DFT results

According to HSE06 hybrid DFT, B2 rhodium aluminide (biaxial ε∥ = -1%, (111) plane) has a volume of 12.9 Å^3/atom. According to r2SCAN-L, dihafnium sulfide (Hf2S) (P-3m1) has an E_form of -1.09 eV atom⁻¹. At the HSE06 hybrid DFT level, GdPt5Al2 (I4/mmm) shows an E_form of -1.22 eV atom⁻¹. At the MACE-MPA-0 (machine-learned potential) level, CaCo2SbSi (I4mm) shows a B0 of 81 GPa. At the HISS level, CdSiN2 (I-4m2) (on the lattice of CdCN2) (remark: doubtful) shows a calculated VBM–CBM gap of 1.11 eV. At the MGGAC level, As4BeHgSn2 (I-42m) shows a calculated VBM–CBM gap of 0.90 eV. At the r2SCAN meta-GGA level, AlMg2Zr2 (I4/mmm) (remark: without LO-TO splitting) shows a highest-frequency Γ mode without LO–TO splitting of 315 cm-1. According to AM05, Hg2Mg2S3Te (Cmmm) (remark: without LO-TO splitting) has a highest-frequency Γ mode without LO–TO splitting of 238 cm-1.